DFT results

| Formula | Symmetry | Method | BaZn₂Si₂O₇–BaZn₂Ge₂O₇ mixing energy (Cmcm endmembers as reference) [meV atom⁻¹] |
|---|---|---|---|
| Zn₄Ba₂SiGe₃O₁₄ | #6 | r2SCAN meta-GGA | 1.284 |